Within CHGNet 0.3.0 (machine-learned potential), Nb2HfSr3O9 in P4/mmm is found to have a shear modulus (Hill average) of 52.89 GPa, a Young's modulus (Hill average) of 141.7 GPa, an elastic constant C11 of 275.2 GPa, an elastic constant C12 of 89.32 GPa, an elastic constant C13 of 83.87 GPa and an elastic constant C33 of 259.6 GPa.